First-principles data

Compound  Symmetry  Case  Theory  Surface energy γ [J/m2]
LiSn4Se8 (111)  F-43m  -  DFT-r2SCAN  0.2
AlTi2S6  P-31m  (11-22) surface  vdW-DF3-opt2  0.5
Mg24In2Te13Se13 (10-14)  R3  -  DFT-r2SCAN  0.5
Pt6GeSi (101)  I-42m  -  DFT-r2SCAN  1.3
B33 HfNi  Cmcm  (010) surface, no spin  DFT-r2SCAN  1.8
Th4Si3Bi (01-18)  R-3m  -  r²SCAN+rVV10  1.1
NaSr3SbO6 (01-12)  R-3c  -  r²SCAN+rVV10  1.3
Pt2RhSi  Cmcm  (131) surface  DFT-r2SCAN  1.9
defect chalcopyrite zinc indium telluride (101)  -  -  DFT-r2SCAN  0.3
TiMo2Au  P42/mmc  (101) surface  DFT-r2SCAN  2.5
TlF3·H2O (100)  C2/m  -  r²SCAN+rVV10  0.3
VRe4B3 (114)  I4/mcm  -  DFT-r2SCAN  3.0